BaAl2ZrO6 in P21/c (under 2.5 GPa pressure) was studied in HSE06, where its calculated energy gap equals 5.71 eV.